First-principles data

compound; system; functional; shortest adsorbate-to-substrate I–Co bond distance [angstrom]; shortest adsorbate-to-substrate Si–Co bond distance [angstrom]; largest I-Si bond length inside the adsorbate [angstrom]; internal Si-H bond length of the adsorbate [angstrom]
SiHI₂ on EtCp-precovered (1.9 nm⁻²) Co/Si-terminated CoSi(100); slab area 1.56 × 10⁻¹⁴ cm² per cell; rev-vdW-DF2; 2.62; 2.21; 2.86; 1.50